DFT results

At the rev-vdW-DF2//r²SCAN+rVV10 level, bis(ethylcyclopentadienyl)ruthenium adsorbed on a full inhibitor layer of CF3COOH (bound by CF3COOH + OH* → C2O2F3* + H2O; 3.4 per nm²), less one molecule per cell, on OH-terminated amorphous SiO2 (4.1 OH nm⁻²) (1.45 nm² cell) (remark: not checked against measurements; one patch of a glass that a learned potential made; the slab has a lower form) shows an energy of molecular adsorption, with negative values meaning bound of -0.72 eV. At the r²SCAN+rVV10 level, Mo(CO)6 adsorbed on a full inhibitor layer of octylphosphonic acid (bound by OctPO3H2 → PC8H18O3* + ½ H2; 5.4 per nm²), less one molecule per cell, on bare W(110) (1.48 nm² cell) (remark: not checked against measurements; includes a rearrangement of the surface; the reference layer relaxed to a lower form) shows an energy of molecular adsorption, with negative values meaning bound of -0.54 eV. At the r²SCAN+rVV10 level, H2O adsorbed on a full inhibitor layer of methoxytrimethylsilane (bound by SiMe3(OMe) → SiC4H11O* + ½ H2; 2.5 per nm²) on clean ruthenium (0001) surface (1.57 nm² cell) (remark: this method missed its lab check on layers' densities and losses; includes a rearrangement of the surface; some of the layer's molecules broke further as it was packed) shows an energy of molecular adsorption, with negative values meaning bound of -0.51 eV. At the rev-vdW-DF2//r²SCAN+rVV10 level, Mo(CO)6 adsorbed on a full inhibitor layer of benzotriazole (bound by benzotriazole + NH2* → C6H4N3* + NH3; 3.4 per nm²) on non-crystalline Si3N4 with 4.3 surface NH2 and 4.3 surface NH per square nanometer (1.16 nm² cell) (remark: not checked against measurements; one patch of a glass that a learned potential made; the slab has a lower form) shows an energy of molecular adsorption, with negative values meaning bound of -0.50 eV. At the r²SCAN+rVV10 level, (dimethylamino)trimethylsilane adsorbed on pristine TiN(100) (1.16 nm² cell) (remark: not checked against measurements) shows an energy of molecular adsorption, with negative values meaning bound of -1.21 eV. At the optB88-vdW//r²SCAN+rVV10 level, H2 adsorbed on amorphous HfO2 with 6.7 OH per nm², carrying the product of O-H* + RuO4 → O-RuO3(OH)* (1.19 nm² cell) (remark: not checked against measurements; one patch of a glass that a learned potential made) shows an energy of molecular adsorption, with negative values meaning bound of -0.15 eV.